We ran MS2 on tetragonal Sr2TaO4 [I4/mmm] (+3% axial strain along [100] at fixed cross-section) and found that its calculated bandgap is 0.00 eV.

We ran HSE06 on rhombohedral In4BNP4 [R3m] ([0001] axis strained uniaxially by -1.2%) and found that its calculated bandgap is 0.23 eV.

When hexagonal W3GaC2 [P6_3/mmc] (pressure: 8 GPa) is calculated with MS2, the calculated bandgap is 0.00 eV.

When hexagonal YZr8 [P6/mmm] (fixed ScZr8 cell) is calculated with PBEsol, the calculated bandgap is 0.00 eV.

When orthorhombic In5AlP4Sb2 [Pmm2] is calculated with LAK, the calculated bandgap is 0.76 eV.

When tetragonal YPd5Te [P4/mmm] is calculated with PBEsol, the calculated bandgap is 0.00 eV.

When orthorhombic Mo2Co5Ni [Amm2] is calculated with r2SCAN, the calculated bandgap is 0.00 eV.

We ran mBJ on rhombohedral Mg2AsBiO6 [R3] and found that its calculated bandgap is 3.63 eV.

We ran HSE06 on tetragonal Cs2BaF4 [I4/mmm] (fixed Cs2SrF4 cell) and found that its calculated bandgap is 7.26 eV.

We ran MN12-SX on 6H-zinc sulfide ([11-20] axis strained uniaxially by +1.5%) and found that its calculated bandgap is 3.08 eV. Experiment gives unstrained ZnS (6H, P63mc) a band gap of 3.84 eV.

When tetragonal Fe2Ni9As [P4/mmm] (pressure: 5 GPa) is calculated with PBEsol, the calculated bandgap is 0.00 eV.

We ran OFR2 on tetragonal Cs2WCl4I2 [I4/mmm] and found that its calculated bandgap is 0.00 eV.

When C14H12N2Se4 [P-1] is calculated with HSE06+D3(BJ), the calculated bandgap is 0.00 eV.

When tetragonal NaLaPb2O6 [P4/mmm] is calculated with WC, the calculated bandgap is 0.00 eV.

We ran M06-HF on monoclinic CuGaOS [P2_1/c] and found that its calculated bandgap is 7.57 eV.

We ran HSE06 on Mg2Hg6S5Se3 [P3m1] (-2.4% biaxial strain in the (11-20) plane) and found that its calculated bandgap is 0.34 eV.

When Hf3RhFe2Al3 [P-62m] is calculated with optPBE-vdW, the calculated bandgap is 0.00 eV.

When orthorhombic MgAgCd2Te4 [Ama2] is calculated with HSEsol, the calculated bandgap is 0.00 eV.

We ran HSE12s on tetragonal Ti2RuNiP2 [I-42d] and found that its calculated bandgap is 0.84 eV.

When NaCa3Ta2O9 [P-3m1] (on the lattice of NaBa3Ta2O9) is calculated with PBEsol, the calculated bandgap is 0.00 eV.

We ran HSE06 on In3AlAs2Sb2 [Amm2] and found that its calculated bandgap is 0.42 eV.

We ran r2SCAN on monoclinic Mg4ZnSeTe4 [Cm] and found that its calculated bandgap is 2.61 eV.

When trigonal RhSn4 [P3_121] is calculated with HSE06, the calculated bandgap is 0.00 eV.

We ran DD-r2SCANH on triclinic C8H12O4 [P-1] (pressure: 4 GPa) and found that its calculated bandgap is 6.88 eV.